{"compound": "Ti2AlN", "space_group": "P63/mmc", "system": "F trapped at a vacancy of Ti, F next to 1 Al and 2 Ti", "method": "r2SCAN", "d_min(F-Al) [Å]": 1.74, "d_min(F-Ti) [Å]": 2.11, "offset of the fluorine atom from the closest occupied aluminum site (perfect-crystal position) [Å]": 1.49, "distance from F to the nearest Ti vacancy [Å]": 1.6}